DFT results

Formula & Space group & System & Functional & Remark & Result \\
\hline
CaTa$_2$Ru$_3$ & #123 & - & AM05 & - & density of states N(E) averaged over approximately E$_F$ ± 0.4 eV 0.561 states/eV per atom \\
Nb$_5$W$_2$Mo$_5$ & #12 & - & BEEF-vdW & - & density of states N(E) averaged over approximately E$_F$ ± 0.4 eV 0.621 states/eV per atom \\
La$_3$Pt$_8$Ni & #166 & - & DFT (r2SCAN) & - & density of states N(E) averaged over approximately E$_F$ ± 0.4 eV 0.635 states/eV per atom \\
TiV$_3$ & #225 & $\mathrm{Vac_{V}}$[0] (next to 4 Ti and 4 V), 32-atom supercell & hybrid DFT (HSE06) & - & density of states N(E) averaged over approximately E$_F$ ± 0.4 eV 1.083 states/eV per atom \\
B19 TiPt & #51 & $\mathrm{Zr_{Ti}}$, dopant: Zr, 25% & SCAN & - & density of states N(E) averaged over approximately E$_F$ ± 0.4 eV 0.776 states/eV per atom \\
Ir$_2$PdZn$_4$ & #139 & $\mathrm{V_{Ir}}$[0], 28-atom supercell & DFT (r2SCAN) & - & density of states N(E) averaged over approximately E$_F$ ± 0.4 eV 0.279 states/eV per atom \\
Cu2GeS2Se & Imm2 & Mg substituting for Cu, 1 in 10 & hybrid DFT (HSE06) & - & density of states N(E) averaged over approximately E$_F$ ± 0.4 eV 0.088 states/eV per atom \\
ordered Zr$_{0.5}$Ti$_{0.5}$Se$_{1.5}$Te$_{0.5}$ & #6 & $\mathrm{Te_{Ti}}$[0] (next to 6 Se), 24-atom supercell & HSE06+D3(BJ) & - & density of states N(E) averaged over approximately E$_F$ ± 0.4 eV 0.157 states/eV per atom \\
MgVRu$_2$ & #123 & $\mathrm{Vac_{Ru}}$[0], 32-atom supercell & hybrid DFT (HSE06) & - & density of states N(E) averaged over approximately E$_F$ ± 0.4 eV 0.450 states/eV per atom \\
Ca$_2$La$_2$Ru & #123 & $\mathrm{Ca_{La}}$[0], 30-atom supercell & SOGGA & - & density of states N(E) averaged over approximately E$_F$ ± 0.4 eV 0.949 states/eV per atom \\
Pd$_5$SnSi & #123 & $\mathrm{Zn_{Si}}$, on 1 of 4 sublattice sites & hybrid DFT (HSE06) & - & density of states N(E) averaged over approximately E$_F$ ± 0.4 eV 0.191 states/eV per atom \\
CoNi$_2$Cu$_3$Al$_6$ & #65 & $\mathrm{V_{Al}}$[0] (14-fold site), 24-atom supercell & HISS & - & density of states N(E) averaged over approximately E$_F$ ± 0.4 eV 0.236 states/eV per atom; DOS spin polarization near E$_F$ -7.14 %; M$_{tot}$ per cell 3.042 μ_B; maximum atom-resolved spin moment 1.608 μ_B \\
Mo$_4$Ni$_3$ & #191 & $\mathrm{Cu_{Ni}}$, dopant: Cu, 16.7% & BEEF-vdW & - & density of states N(E) averaged over approximately E$_F$ ± 0.4 eV 1.163 states/eV per atom \\
ordered NbPd$_2$In$_{0.5}$Ga$_{0.5}$ & #47 & - & AM05 & - & density of states N(E) averaged over approximately E$_F$ ± 0.4 eV 0.660 states/eV per atom \\
CaRh$_6$As$_4$ & #187 & $\mathrm{H_{i}}$[0], 33-atom supercell & HSEsol & - & density of states N(E) averaged over approximately E$_F$ ± 0.4 eV 0.342 states/eV per atom \\
LaZrNi$_8$B$_2$ & #191 & $\mathrm{V_{B}}$[0], 36-atom supercell & rMS-RPBEl & - & density of states N(E) averaged over approximately E$_F$ ± 0.4 eV 0.628 states/eV per atom \\
MoRu$_4$Co$_3$ & #35 & $\mathrm{Ta_{Mo}}$, on 1 of 4 sublattice sites & DFT (PBEsol) & - & density of states N(E) averaged over approximately E$_F$ ± 0.4 eV 1.152 states/eV per atom; DOS spin polarization near E$_F$ 0.67 %; M$_{tot}$ per cell 5.994 μ_B; maximum atom-resolved spin moment 0.641 μ_B \\
Zr2V3W & R-3m & neutral V-on-W antisite, 24-atom cell & hybrid DFT (HSE06) & - & density of states N(E) averaged over approximately E$_F$ ± 0.4 eV 1.230 states/eV per atom \\
MnGa & #166 & - & HISS & - & density of states N(E) averaged over approximately E$_F$ ± 0.4 eV 0.388 states/eV per atom; DOS spin polarization near E$_F$ -34.54 %; maximum atom-resolved spin moment 3.916 μ_B \\
NiAl$_2$O$_4$ & #141 & $\mathrm{Na_{Ni}}$, on 1 of 4 sublattice sites & AM05+U & doubtful: the cells may be in different spin or electronic states, so their differences needn't come from the stated change & density of states N(E) averaged over approximately E$_F$ ± 0.4 eV 0.230 states/eV per atom \\
TaW$_3$S$_4$Se$_4$ & #44 & $\mathrm{V_{W}}$[0] (next to 4 S and 2 Se), 24-atom supercell & r2SCAN+D3(BJ) & - & density of states N(E) averaged over approximately E$_F$ ± 0.4 eV 0.209 states/eV per atom \\
Sc$_4$PtZn$_2$Ga & #166 & $\mathrm{Hf_{Sc}}$ (8-fold site), on 1 of 16 sublattice sites & DFT (PBEsol) & - & density of states N(E) averaged over approximately E$_F$ ± 0.4 eV 0.590 states/eV per atom \\
ordered Y$_4$Ge$_{2.5}$Sn$_{0.5}$ & #82 & - & vdW-DF2 & - & density of states N(E) averaged over approximately E$_F$ ± 0.4 eV 0.484 states/eV per atom \\
Rh$_3$Ga$_2$Al$_2$ & #166 & - & DFT (r2SCAN) & - & density of states N(E) averaged over approximately E$_F$ ± 0.4 eV 0.394 states/eV per atom \\
RuCo$_2$Ni$_3$Al$_6$ & #10 & $\mathrm{In_{Al}}$ (site 2 of 3), dopant: In, 4.17% & hybrid DFT (HSE06) & - & density of states N(E) averaged over approximately E$_F$ ± 0.4 eV 0.256 states/eV per atom; DOS spin polarization near E$_F$ 0.89 %; M$_{tot}$ per cell 9.82 μ_B; maximum atom-resolved spin moment 1.423 μ_B \\
Nb$_2$Pt$_2$S$_7$Br & #8 & small pair separation & TPSS & doubtful: the average over energy may be far from the value at the Fermi level itself, and can even change the other way & density of states N(E) averaged over approximately E$_F$ ± 0.4 eV 0.386 states/eV per atom \\
Zr$_3$InC & #63 & $\mathrm{Sn_{In}}$, on 1 of 6 sublattice sites & r2SCAN+SOC & - & density of states N(E) averaged over approximately E$_F$ ± 0.4 eV 0.581 states/eV per atom \\
TaPbSe$_2$ & #63 & - & DFT (PBEsol) & - & density of states N(E) averaged over approximately E$_F$ ± 0.4 eV 0.395 states/eV per atom \\
Y$_3$Fe$_2$Ge$_7$ & #10 & - & r2SCAN+rVV10 & - & density of states N(E) averaged over approximately E$_F$ ± 0.4 eV 0.536 states/eV per atom \\
MnFe$_2$ZnN & #123 & - & HSEsol & - & density of states N(E) averaged over approximately E$_F$ ± 0.4 eV 0.259 states/eV per atom; DOS spin polarization near E$_F$ -54.37 %; maximum atom-resolved spin moment 3.436 μ_B \\
eta-carbide-type Ti$_4$Cu$_2$O & - & $\mathrm{In_{Cu}}$, on 1 of 8 sublattice sites & DFT (r2SCAN) & - & density of states N(E) averaged over approximately E$_F$ ± 0.4 eV 0.687 states/eV per atom; DOS spin polarization near E$_F$ -16.15 %; M$_{tot}$ per cell 6.023 μ_B; maximum atom-resolved spin moment 0.490 μ_B \\
MnFeB$_2$ & #38 & $\mathrm{Mn_{Fe}}$[0], 24-atom supercell & DFT (PBEsol) & - & density of states N(E) averaged over approximately E$_F$ ± 0.4 eV 0.621 states/eV per atom; DOS spin polarization near E$_F$ -16.22 %; M$_{tot}$ per cell 18.31 μ_B; maximum atom-resolved spin moment 1.613 μ_B \\